Simulation summary

La₃ScO (Pm3̄m), (211) slab
functional: r2SCAN+rVV10
γ_surf: 1.2 J/m^2